First-principles data

Ga4TeS3 in Cm by r2SCAN+D3(BJ) (remark: doubtful) -> average electron effective mass 0.22 m_e
rhombohedral Ni3Se2 in R32, (0001) surface, 4.7 Å film by PBEsol+DMFT -> theoretical band gap 0.00 eV
CoPtF6 in R-3 by PBEsol+SOC -> max. atomic spin moment ms 2.637 μ_B, maximum on-site orbital magnetic moment (absolute value) 0.105 μ_B
K2HOBr in P21/m, (100) surface, 12.6 Å film by HISS+SOC -> ionization energy 6.12 eV